## h-BN-like ZnO with 2.08% Ce and 2.08% compensating vacancies on the cation sublattice, constrained to be planar, relaxed lattice parameters and positions (zero stress), one Zn46CeO48 SQS, no configurational averaging
DFT-r2SCAN results
remark: the same calculation in HSE06 missed its lab check
theoretical energy band gap (counting any defect levels): 1.24 eV

## layered hexagonal phase of GaN containing magnesium at 25% and tungsten at 8.33% of the cation sites, constrained to stay flat, relaxed lattice parameters and positions (zero stress), one Ga32Mg12W4N48 SQS, no configurational averaging
HSE06 on r2SCAN+rVV10 geometries results
remark: this method missed its lab check
theoretical energy band gap (counting any defect levels): 0.94 eV

## Mg/Nb-codoped Hf0.5Zr0.5O2 in the antipolar Pbca phase, 6.25 cation% Mg and 12.5 cation% Nb, relaxed lattice parameters and positions (zero stress), one Hf13Zr13Nb4Mg2O64 SQS, no configurational averaging
r2SCAN+rVV10 results
remark: not checked against measurements
theoretical energy band gap (counting any defect levels): 3.14 eV

## Tm-doped polar orthorhombic HfO2 (Pca2₁) with Tm on 12.5% of cation sites and charge-compensating vacancies on 3.12% of O sites, fully relaxed, one Hf28Tm4O62 SQS, uniform shift-across (SA) switching path through Pbcm, O passing through the cation planes
HSE06 on r2SCAN+rVV10 geometries results
remark: 4f levels left out
theoretical energy band gap (at the transition state): 4.91 eV

## parallel CdI2-type ZnBr2-on-PtSe2 bilayer, AbC AbC stacked, stacking listed bottom to top, anions in uppercase, layers strained to a common in-plane lattice constant
DFT (LDA) results
remark: not checked against measurements
theoretical energy band gap: 1.39 eV

## Pca2₁ Hf0.5Zr0.5O2 with 6.25% Al on cation sites and 3.12% H on anion sites, mechanically free, single SQS configuration Hf15Zr15Al2O62H2, uniform polarization flip, spacer layers turn polar and polar layers turn into spacers
HSE06 on r2SCAN+rVV10 geometries results
remark: the band's highest image may be no saddle
theoretical energy band gap (at the transition state): 5.91 eV

## antipolar orthorhombic (Pbca) ZrO2 with C on 3.12% of the anion sites and compensating vacancies on 3.12% of the O sites, stress-free, Zr32C2O60 cell
DFT-r2SCAN results
remark: not checked against measurements
theoretical energy band gap (counting any defect levels): 2.54 eV

## zinc blende Zn0.67Mg0.33O with Hf on 4.17% of the cation sites and compensating vacancies on 4.17% of the cation sites, stress-free, one quasi-random Zn28Mg16Hf2O48 cell
HSE06 on r2SCAN+rVV10 geometries results
remark: this method missed its lab check
theoretical energy band gap (counting any defect levels): 2.86 eV